Computed values

According to MGGAC, SrCaIn4O8 (F-43m) (remark: doubtful) has a harmonic average of the effective mass of holes over crystal directions of 2.088 m_e.
According to r²SCAN, cesium lithium arsenide (CsLi$_2$As) (Pmmn, orthorhombic) (remark: doubtful) has a harmonic average of the effective mass of holes over crystal directions of 0.477 m_e.
According to r²SCAN, KMg4As3 (P4/mmm) has a harmonic average of the effective mass of holes over crystal directions of 0.654 m_e.
At the r²SCAN level, ordered RbAu$_3$Se$_{1.5}$S$_{0.5}$ (Cm, monoclinic) shows a harmonic average of the effective mass of holes over crystal directions of 0.464 m_e, a Hill-averaged shear modulus G$_H$ of 5.46 GPa, a Young's modulus E in the Hill approximation of 14.53 GPa, a polycrystalline Poisson's ratio ν (Hill average) of 0.331 and a longitudinal wave velocity of the polycrystalline aggregate of 1.679 km/s.